DFT results

A surface O atom (bonded to 2 Ti, and to Al of the adsorbate; level with the adsorbate-free surface's top heavy atom) beside intact adsorbed AlMe2(OiPr) on clean anatase TiO2(101) surface (adsorbate coverage of 0.86 per nm²) was studied in r2SCAN ΔSCF on r2SCAN+rVV10 geometries (remark: its lab check passed, but had no case like this), where its O 1s BE (vs. E_vac of the adsorbate-free surface, one-point calibration to experiment) equals 536.04 eV, its O 1s relative binding energy (substrate line set to zero) equals 0.46 eV, its O 1s BE shift from the substrate line (initial-state part only) equals 0.03 eV and its screening component of the substrate-referenced oxygen 1s binding-energy shift equals 0.43 eV.